Calculated properties

With DFT-LDA, we obtain for a bilayer of PtSSe (S-Pt-Se from the bottom) on PtS₂ in AbC AcB stacking (stacking written from the bottom layer up, anion sites capitalized, lattice mismatch fully accommodated by strain) (remark: not checked against measurements) a computed band gap of 0.68 eV.
Calculations on tetragonal (P42/nmc) Hf0.5Zr0.5O2 with La on 12.5% of the cation sites and Mo on 6.25% of the cation sites (stress-free, one quasi-random Hf13Zr13La4Mo2O64 cell) with HSE (remark: not checked against measurements; the tetragonal cell is distorted, and is tetragonal only on average) yield a computed band gap (counting any defect levels) of 3.93 eV.
Calculations on tetragonal (P42/nmc) ZrO₂ co-doped with 6.25 at.% Ge and 6.25 at.% Ce (cation basis) (zero pressure, one Zr₂₈Ge₂Ce₂O₆₄ SQS) with HSE06 on r2SCAN+rVV10 geometries (remark: not checked against measurements) yield a computed band gap (counting any defect levels) of 4.10 eV.
With HSE06 on r2SCAN+rVV10 geometries, we obtain for polar orthorhombic HfO₂ (space group 29) with cation-site Be at 3.12% and compensating O vacancies on 1.56% of the O sublattice (biaxially strained (0%) (111) film, single Hf₃₁BeO₆₃ SQS, coherent polarization reversal by exchange of the polar and nonpolar spacer layers) (remark: another path to the same state is lower) a computed band gap (at the transition state) of 5.73 eV.
With HSE06 on r2SCAN+rVV10 geometries, we obtain for polar orthorhombic (Pca21) HfO2 with Mg on 3.12% of the cation sites, compensating vacancies on 1.56% of the O sites and uncompensated vacancies on 1.56% of the O sites (stress-free, one quasi-random Hf31MgO62 cell, uniform polarization reversal through the tetragonal structure) a computed band gap (at the transition state) of 2.77 eV.
With HSE06 on r2SCAN+rVV10 geometries, we obtain for N:HfO₂ (antipolar Pbca, N on 3.12% of anion sites, compensating V_O on 1.56% of O sites) (coherent with the polar phase's (001) plane at -2% biaxial strain, in its own energetically preferred orientation, Hf₃₂O₆₁N₂ simulation cell) (remark: not checked against measurements) a computed band gap (counting any defect levels) of 4.72 eV.
With HSE06 on r2SCAN+rVV10 geometries, we obtain for the 4-layer hexagonal (4H) form of RbNbO₃ (C2221, zero stress) (remark: not checked against measurements; the 4H hexagonal cell's phonons weren't tested) a computed band gap of 4.05 eV.
Calculations on layered hexagonal Zn₀.₆₇Mg₀.₃₃O, held flat, with Si substituted on 4.17% of cation sites and 4.17% of cation sites left vacant for charge compensation (zero pressure, one Zn₂₈Mg₁₆Si₂O₄₈ SQS) with HSE06 on r2SCAN+rVV10 geometries (remark: this method missed its lab check) yield a computed band gap (counting any defect levels) of 3.03 eV.
Calculations on polar orthorhombic (Pca21) ZrO2 with Ti on 12.5% of the cation sites ((111) film at +2% biaxial strain, one quasi-random Zr28Ti4O64 cell) with GGA-PBEsol (remark: not checked against measurements; the polar phase is strongly distorted) yield a computed band gap (counting any defect levels) of 3.08 eV.
Calculations on polar orthorhombic HfO₂ (space group Pca2_1) with compensating V_O on 3.12% of O sites and Y on 12.5% of cation sites, the dopants filling adjacent cation planes normal to the b axis in turn (homogeneous switching via polar/spacer layer exchange, stress-free Hf₂₈Y₄O₆₂ cell) with HSE06 on r2SCAN+rVV10 geometries yield a computed band gap (at the transition state) of 5.44 eV.
With GGA-PBEsol, we obtain for polar orthorhombic HfO₂ (space group 29) with cation-site Sr at 3.12% and compensating O vacancies on 1.56% of the O sublattice (polar-phase (001) in-plane lattice, ε∥ = +2%, this phase in its lowest-energy epitaxial orientation, single quasirandom Hf₃₁SrO₆₃ supercell) (remark: not checked against measurements) a computed band gap (counting any defect levels) of 3.71 eV.
Calculations on tetragonal (P42/nmc) Hf₀.₅Zr₀.₅O₂:Sc,H with Sc at a cation-site fraction of 3.12% and H at an anion-site fraction of 1.56% (zero pressure, one Zr₁₆Hf₁₅ScO₆₃H SQS) with HSE (remark: not checked against measurements) yield a computed band gap (counting any defect levels) of 5.62 eV.
With HSE06 on r2SCAN+rVV10 geometries, we obtain for B/Lu co-substituted wurtzite AlN with cation-site fractions of 4.17% B and 4.17% Lu (zero pressure, one Al₄₄B₂Lu₂N₄₈ SQS) (remark: this method missed its lab check) a computed band gap (counting any defect levels) of 5.48 eV.
With r2SCAN+rVV10, we obtain for antipolar orthorhombic (Pbca) Hf0.5Zr0.5O2 with N on 3.12% of the anion sites and F on 3.12% of the anion sites (zero pressure, one Hf₁₆Zr₁₆O₆₀N₂F₂ SQS) (remark: not checked against measurements) a computed band gap (counting any defect levels) of 4.05 eV.
With rev-vdW-DF2, we obtain for a stack of two MoSSe monolayers with opposing dipoles (Se-Mo-S/S-Mo-Se) in the AbA BcB arrangement (P⊥ = 2 GPa, sites bottom → top, anions uppercase) (remark: not checked against measurements) a computed band gap of 0.73 eV.
With HSE06 on r2SCAN+rVV10 geometries, we obtain for polar orthorhombic Hf₀.₅Zr₀.₅O₂ (space group 29) with cation-site Sr at 6.25% and compensating O vacancies on 3.12% of the O sublattice ((111) film, εxx = εyy = 0%, single SQS cell (Hf₁₅Zr₁₅Sr₂O₆₂), lowest unconstrained switching pathway found, 32 f.u. switched) a computed band gap (at the transition state) of 5.33 eV.